Computed values

non-crystalline In-Zn oxide of metal composition In:Zn = 1:2, In atom (neighbours O at 2.09, 2.09, 2.09, 2.16 and 2.29 Å; nearest metal In at 3.22 Å; 3.16 Å from the defect) at an O vacancy holding one H (charge 0; as H on metal; the missing O was bonded to 1 In and 2 Zn; nearest metals Zn at 1.8 Å, Zn at 2.0 Å, In at 2.1 Å, In at 3.2 Å and Zn at 3.3 Å) / HSE06 on r2SCAN geometries (remark: not checked against measurements; a learned potential made the glass; it may ionize in a larger cell; this method's Ga and In couplings were 30 to 70% too small in two measured radicals; the isotropic part lacks core polarization; this form is never the stable one in HSE06) / Fermi contact term for ¹¹⁵In: 139 MHz / A_min(¹¹⁵In) (hyperfine principal value of smallest magnitude): 136 MHz / intermediate-magnitude principal value of the ¹¹⁵In hyperfine tensor: 136 MHz / largest-magnitude principal value of the ¹¹⁵In hyperfine tensor: 146 MHz